Computed values

crystal, symmetry, system, theory, remark, result
Cs3KAu2P2, "Pm, no. 6", at the lattice parameters of Cs3KAg2P2, PBEsol+D3, -, calculated smallest valence-to-conduction band gap at the same k-point 0.734 eV
Be4Mg3Se2Te5, R3m, -, revPBE0, -, calculated energy band gap 3.20 eV
BaZnLa2O5, "Immm, no. 71", -, r2SCAN, -, E_f -3.02 eV per atom
CdZnSnO4, "Imma, no. 74", -, PBEsol, -, lowest Γ-point phonon frequency excluding acoustic modes (imaginary reported as negative) 51.67 cm-1; isotropic average of the lattice thermal conductivity tensor at room temperature 7.662 W/m-K; mean κ_lat of the monoisotopic crystal at room temperature 7.799 W/m-K
TiZrAg, "I4mm, no. 107", -, r2SCAN, -, "near-Fermi-level density of states (DOS, window half-width ≈ 0.2 eV) 0.607 states/eV per atom; average Fermi velocity 3.524 10⁵ m/s; ħω_p (directional average) 3.540 eV; in-plane Drude plasma frequency 3.381 eV; Drude plasma frequency for light polarized along c 3.838 eV; ρ × λ (directional average) 18.16 10⁻¹⁶ Ω m²"
Li3Tl, "Fm-3m, no. 225", ε_biax = +0.5% in the (111) plane, PBEsol, -, calculated energy band gap 0.00 eV
Sc2HfCdC, "P4/mmm, no. 123", at the lattice parameters of Sc2HfInC, PBEsol, -, (ρλ)_c 32.94 10⁻¹⁶ Ω m²
LaCo2Ga2B, "P4/mmm, no. 123", "[100], [001] shear strain component = +2.25%", PBEsol, -, lowest Γ-point phonon frequency excluding acoustic modes (imaginary reported as negative) 109.4 cm-1
NiRh2Zn3, "P4/mmm, no. 123", -, HSE06, -, "near-Fermi-level density of states (DOS, window half-width ≈ 0.2 eV) 0.307 states/eV per atom"
K2LiScI2Br4, "I4/m, no. 87", ε_biax = -1.5% in the (110) plane, PBEsol, -, ΔE vs. the undeformed cell 1.644 meV per atom; mean in-plane stress σ_∥ (positive = tensile) -0.585 GPa
SrSn2Se3, "P-3m1, no. 164", -, HSE06, doubtful: it includes the strain energy of another functional's geometry, E_f -0.98 eV per atom
Mg2ZrTi3O10, Cm, -, PBEsol, doubtful, effective mass of electrons 2.59 m₀
CdHgZn3S5, "R3m, no. 160", -, PBEsol, without LO-TO splitting, highest phonon wavenumber at q = 0 (without LO–TO splitting) 338 cm-1
hexagonal GeSb4Te7, "P-3m1, no. 164", under uniaxial strain of +0.8% in the [1-100] direction, r2SCAN+rVV10, without LO-TO splitting, highest phonon wavenumber at q = 0 (without LO–TO splitting) 173 cm-1
Ti2PtAuIn2, "P-6m2, no. 187", -, MACE-MPA-0 (machine-learned potential), -, lowest Γ-point phonon frequency excluding acoustic modes (imaginary reported as negative) 41.51 cm-1
W7Ir, "Pm-3, no. 200", -, LAK, doubtful, "near-Fermi-level density of states (DOS, window half-width ≈ 0.2 eV) 0.659 states/eV per atom"